Calculated properties

Task: estimate the HSE06 result for the (V_N + C_N) complex in cubic BN (charge -1, spin 1/2, about Cs symmetry, nucleus: B with 4 N at 1.55 to 1.57 Å, 4.5 Å from the atom with the most spin).
Answer: ¹¹B quadrupolar coupling constant CQ -0.24 MHz, ηQ 0.64, Voronoi spin population of the atom 0.006 electrons, s-orbital spin population in the atom's PAW sphere 0.001 electrons and p-orbital spin population in the atom's PAW sphere 0.001 electrons